Computed values

Within HSE, P₂O in Cmce is found to have a computed energy band gap of 0.0 eV.
The (103) surface of WRe in P4/nmm was studied in r²SCAN, where its work function equals 4.6 eV.
Ag₄MgBeSi₂Se₈ in P4̄ (donors: 10, acceptors: 10, bias: 0.3) was studied in Kwant, on bands from HSE06 with spin-orbit coupling, where its tunneling current density at 0.3 V reverse bias equals 3.1 log₁₀ of A/cm², its zero-bias tunneling resistance equals -2.2 log₁₀ of Ω cm² and its forward peak current density of the tunnel junction equals 0.4 log₁₀ of A/cm².
Zn3HfNbN5 in P21 was studied in r²SCAN, where its modulus of elasticity in shear equals 56 GPa and its modulus of elasticity equals 149 GPa.